Computed values

Q: What does r²SCAN+rVV10 give for the reaction Mo(NMe2)4 → C8H23MoN4* + H* (by C-H scission; Mo(NMe2)4 = tetrakis(dimethylamido)molybdenum) at a full inhibitor layer of aniline (bound by aniline → C6H6N* + ½ H2; 2.7 per nm²) on bare (110) face of tungsten (1.48 nm² cell) (remark: the inhibitors move aside, over an unknown barrier)?
A: The reacting C-H distance at the transition state is 1.73 Å, the reacting H-W distance at the transition state is 2.13 Å and the reacting C-W distance at the transition state is 3.13 Å.

Q: What does r²SCAN+rVV10 give for the reaction Ru(tmm)(CO)3 → C7H5O3Ru* + H* (by C-H scission; Ru(tmm)(CO)3 = tricarbonyl(trimethylenemethane)ruthenium) at a full inhibitor layer of (3-aminopropyl)triethoxysilane (bound by APTES → SiC9H22NO3* + ½ H2; 1.3 per nm²) on bare (0001) face of ruthenium (1.57 nm² cell)?
A: The reacting C-H distance at the transition state is 1.51 Å, the reacting H-Ru distance at the transition state is 1.66 Å and the reacting C-Ru distance at the transition state is 2.05 Å.